With r2SCAN, we obtain for a neutral arsenic-site vacancy (V_As) (site 4 of 7) in In4GaAl2As7 (indium gallium aluminum arsenide) (Cm) (42-site supercell, all Δμ = 0 relative to the elemental phases) (remark: doubtful) a defect formation enthalpy ΔH_f of 3.0 eV.
With MACE-MPA-0 (machine-learned potential), we obtain for La2NTe (P4/nmm) (remark: without LO-TO splitting) an ω_max(Γ) of 400 cm^-1.
Calculations on a neutral cobalt-site vacancy (V_Co) (site 1 of 2) in intermetallic IrCo6Ni (P-6m2) (24-site supercell, all Δμ = 0 relative to the elemental phases) with r2SCAN yield a defect formation enthalpy ΔH_f of 1.9 eV.
With LDA, we obtain for Ag2MgSiS4 (I-42m) a calculated lowest direct bandgap of 1.582 eV.
Calculations on intermetallic Mg2Zr2Zn (I4/mmm) with PET-OMat-S (machine-learned potential) yield a lowest optical phonon frequency at Γ (imaginary shown as negative) of 92.30 cm^-1.
With PBEsol, we obtain for a neutral lanthanum-site vacancy (V_La) (next to 1 Cu and 1 O) in La4Cu2O (lanthanum copper oxide) (I4/mmm) (35-site supercell, all Δμ = 0 relative to the elemental phases) a defect formation enthalpy ΔH_f of 1.9 eV.
Calculations on a neutral sulfur-site vacancy (V_S) in a sheet of Hf3S3Se2Te (36-atom host supercell) with HSEsol (remark: doubtful) yield an electron affinity of 4.6 eV.
Calculations on neutral gallium on the silicon site (Ga_Si) in Sc5Ga2Si (scandium gallium silicide) (Fmmm) (32-atom host supercell) with r²SCAN+D3(BJ)-ATM yield a N(E) within ~0.4 eV of E_F of 0.948 states/eV per atom.